Computed values

formula	space group	system	theory	N(E) within ~0.4 eV of EF [states/eV per atom]
Y5Ir2Ga	Fmmm	Zn substitutional on Ga, 1 in 4	HISS	0.708